First-principles data

[ωB97M-V//r²SCAN+rVV10] aminated m-HfO2(001) with 3.8 bridging NH2/nm² and 3.8 bridging OH/nm², reaction O-H* + HfCl4 → O-HfCl3* + HCl at a full inhibitor layer of aniline (bound by aniline + NH2* → C6H6N* + NH3; 3.8 per nm²), less one molecule per cell,, 1.06 nm² cell (remark: not checked against measurements; from a constrained structure, not a true saddle; the products lie above the transition state; the slab has a lower form): transition-state energy relative to the separated reactants = -1.16 eV, ΔE‡ shift of the TS level by the inhibitor (inhibited − uninhibited, best site on each) = 0.22 eV